When a single Mo adatom on the Co(0001) surface alloy with 25 at.% W in the outermost layer is calculated with RPBE (remark: the added element's arrangement is assumed), the nearest-neighbor Co distance at the lowest-energy site is 2.22 Å, the Δz from the clean surface's topmost atom, at the most stable binding site is 1.69 Å, the atoms-in-molecules (AIM) charge at the lowest-energy site is 0.38 e and the size of the adatom's Hirshfeld spin moment at its lowest-energy binding site is 0.49 μ_B.